Calculated properties

With PBE, we obtain for WMoO<sub>6</sub> (space group P4mm) a calculated largest energy gap near the Fermi level of 0.207 eV and a calculated E<sub>gap</sub> (HOMO-LUMO) of 0.207 eV.
Calculations on HgMg<sub>3</sub>S<sub>2</sub>Se<sub>2</sub> (space group Pmm2) with HSE06@PBE yield a calculated largest energy gap near the Fermi level of 2.215 eV and a calculated E<sub>gap</sub> (HOMO-LUMO) of 2.215 eV.
Calculations on a neutral Cu vacancy (site 2 of 2) in ScCu2AlO4 (space group P2/m) (32-atom cell) with optB88-vdW yield a calculated largest energy gap near the Fermi level of 2.407 eV and a calculated E<sub>gap</sub> (HOMO-LUMO) of 0.000 eV.
With PBEsol, we obtain for SiGe (space group Imm2) (under +1.2% of biaxial strain in the (110) plane) a calculated largest energy gap near the Fermi level of 0.401 eV and a calculated E<sub>gap</sub> (HOMO-LUMO) of 0.401 eV. As measured, Si0.5Ge0.5 (alloy, amorphous) has an optical gap of 1.45 eV (film, hydrogenated a-Si,Ge:H, about 50 at.% Ge, glow discharge, Tauc plot).